First-principles data

| crystal | system | method | remark | result |
|---|---|---|---|---|
| aqueous oxidation of the Si-Si bond of SiF3-SiH2CH3 (a cluster model of carbon-doped silicon) by H2O2 | 3 further explicit waters, etchant at 1 mol/L, multistep oxidation | DLPNO-CCSD(T)/CBS//B3LYP-D4 plus ωB97M-V/SMD solvation | this method missed its lab check | overall free-energy barrier ΔG‡ (25 °C, largest climb from the reactants or any earlier minimum) 74.8 kJ/mol; log10 of the pseudo-first-order Eyring rate constant per bond in s⁻¹ at 25 °C and 1 mol/L etchant -0.3 |
| the aqueous cleavage of the Hf-O bond of HfF3-OHf(OH)3 (a cluster model of HfO2) by OH⁻ | 3 further explicit waters, etchant at 1 mol/L, hydrolysis | ωB97M-V/C-PCM//B3LYP-D4 | this method missed its lab check; the metal has fewer neighbors than in many solids, so may react far more easily than its film; the metal may hold too few waters; ωB97M-V's barriers on metals are below measured ones; forms with a further bridge, which can be much lower, were left out | overall free-energy barrier ΔG‡ (25 °C, largest climb from the reactants or any earlier minimum) 79.6 kJ/mol; log10 of the pseudo-first-order Eyring rate constant per bond in s⁻¹ at 25 °C and 1 mol/L etchant -1.2 |
| the aqueous cleavage of the Nb-N bond of NbO(OH)2-NHNbO(OH)2 (a cluster model of the oxidised surface of a nitride of Nb) by acid hydrolysis with H3O⁺ | 3 further explicit waters, etchant at 1 mol/L, hydrolysis | ωB97M-V/C-PCM//B3LYP-D4 | this method missed its lab check; the metal has fewer neighbors than in many solids, so may react far more easily than its film; the metal may hold too few waters; ωB97M-V's barriers on metals are below measured ones; forms with a further bridge, which can be much lower, were left out | overall free-energy barrier ΔG‡ (25 °C, largest climb from the reactants or any earlier minimum) 22.6 kJ/mol; log10 of the pseudo-first-order Eyring rate constant per bond in s⁻¹ at 25 °C and 1 mol/L etchant 8.8 |
| aqueous oxidation of the Si-Si bond of SiH2(NH2)-SiH3 (a cluster model of silicon-rich nitride) by H2O2 | 3 further explicit waters, etchant at 1 mol/L, an alternative to the lowest path found, multistep oxidation | ωB97M-V/SMD//B3LYP-D4 | this method missed its lab check; rough, as a constrained structure stands in for a saddle; probably too high, as this functional overestimates saddles with a long O-O bond | overall free-energy barrier ΔG‡ (25 °C, largest climb from the reactants or any earlier minimum) 72.2 kJ/mol |